Simulation summary

| Compound | Symmetry | Theory | net spin moment [μ_B/atom] |
|---|---|---|---|
| Hf4TaN4 | I4/m | DFT (r2SCAN) | 0.0 |
| K2TlSb | Fm-3m | r2SCAN+rVV10 | 0.0 |
| CaLu2O4 | Fd-3m | DFT (r2SCAN) | 0.0 |
| cadmium cyanamide | R-3m | r2SCAN+D4 | 0.0 |